DFT results

Calculations on Rb2TeBr3ClI2 (Cm) with LAK (remark: doubtful: it includes the strain energy of another functional's geometry) yield an E$_{form}$ of -1.27 eV per atom.
With GGA-PBEsol, we obtain for Y2LuScS6 (C2/m) an E$_{form}$ of -2.09 eV per atom.
With DFT-LDA, we obtain for Ti$_2$PdSiGe (Pmc2$_1$) an E$_{form}$ of -0.77 eV per atom.
Calculations on In$_4$Sn$_3$O$_{12}$ (P1) with WC (remark: doubtful: it includes the strain energy of another functional's geometry) yield an E$_{form}$ of -1.63 eV per atom.
With PET-OMat-S (machine-learned potential), we obtain for CaLa$_4$N$_4$ (I4/m) an E$_{form}$ of -1.19 eV per atom.
Calculations on SnGe$_2$ (I4$_1$/amd) with N12 (remark: doubtful: it includes the strain energy of another functional's geometry) yield an E$_{form}$ of 0.05 eV per atom.
With r²SCAN+SOC, we obtain for Ti$_2$Pt$_2$S$_3$Se$_5$ (Pm) (remark: doubtful: it includes the strain energy of another functional's geometry) an E$_{form}$ of -0.89 eV per atom.
With SevenNet-l3i5 (machine-learned potential), we obtain for CsKS (Pnma) an E$_{form}$ of -1.06 eV per atom.
Calculations on FeZn$_2$Ga$_6$ (P$\bar{6}$2m) with GGA-PBEsol yield an E$_{form}$ of 0.00 eV per atom.
With HSE, we obtain for ordered MoAs$_{1.5}$P$_{0.5}$ (P1) (remark: doubtful: it includes the strain energy of another functional's geometry) an E$_{form}$ of -0.36 eV per atom.
Calculations on Cs$_2$CaZn$_2$Se$_3$S (Cm) with r²SCAN yield an E$_{form}$ of -1.42 eV per atom.
Calculations on sanguite (potassium copper trichloride) with GGA-PBEsol (remark: not the ground state) yield an E$_{form}$ of -1.13 eV per atom. When it is measured, the formation enthalpy is -667 kJ/mol (single crystal, 298.15 K).
Calculations on TiSiC$_2$ (P3m1) with DFT-LDA (remark: doubtful: it includes the strain energy of another functional's geometry) yield an E$_{form}$ of -0.09 eV per atom.
With r²SCAN, we obtain for Y$_4$AuAl$_3$ (P4/mmm) an E$_{form}$ of -0.57 eV per atom.
Calculations on Ti$_3$Fe$_2$Al (P4/mmm) with GGA-PBEsol yield an E$_{form}$ of -0.40 eV per atom.
Calculations on ordered Zn$_{0.5}$Cd$_{0.5}$As$_4$ (P$\bar{1}$) with MACE-MPA-0 (machine-learned potential) yield an E$_{form}$ of -0.02 eV per atom.